Formula; Space group; Case; Functional; Result
BaI3K; R-3; -; WC; total energy with respect to the P4/mbm structure -67.77 meV per atom
Mo3O12W; Pm; ε_[100] = -1%, uniaxial; vdW-DF-C09; calculated band gap E_g 1.10 eV